formula & space group & theory & result \\
\hline
Rb2Y2ZrSe6 & C2/m & r2SCAN + spin-orbit coupling & SOC-induced valence-band spin splitting 0.00 meV; linear-in-k valence-band spin-splitting parameter 0.00 eV Å; CB spin splitting 0.00 meV; k-linear conduction-band spin-splitting coefficient 0.00 eV Å \\
Pb7TeBr12 & R-3 & r2SCAN+rVV10 & average atomic basin volume of lead from Bader analysis 25.7 Å³; average atomic basin volume of tellurium from Bader analysis 39.8 Å³; average atomic basin volume of bromine from Bader analysis 42.1 Å³ \\
KCu2CrCl8 & P-1 & r2SCAN+U+rVV10 & average atomic basin volume of potassium from Bader analysis 22.5 Å³; average atomic basin volume of copper from Bader analysis 11.4 Å³; average atomic basin volume of chromium from Bader analysis 9.0 Å³; average atomic basin volume of chlorine from Bader analysis 28.6 Å³ \\
C7H7MnN7O & Cc & r2SCAN+rVV10 & compression modulus 17 GPa \\
SrRhSb & P21/c & r2SCAN+rVV10 & density of electronic states at εF 0.25 per eV per atom \\
Pd2Pt5Bi & Pbam & r2SCAN meta-GGA & Pd 4d partial density of states at the Fermi level per eV per Pd atom 0.74; Pt 5d partial density of states at the Fermi level per eV per Pt atom 0.93; Bi 6s partial density of states at the Fermi level per eV per Bi atom 0.15; Bi 6p partial density of states at the Fermi level per eV per Bi atom 0.21 \\
Ba4CuAu3 & Pmm2 & r2SCAN meta-GGA & density of electronic states at εF 0.73 per eV per atom \\
Cu4MnCl6F & F-43m & r2SCAN meta-GGA & mean Mn spin moment together with the spin it induces in its surroundings 3.99 μ_B \\